DFT results

r2SCAN predicts that Au/GaP(110) has an electron SBH of 1.41 eV. Experimentally, Au on GaP has a Schottky barrier for electrons of 1.3 eV (n-type, contact without grown oxide).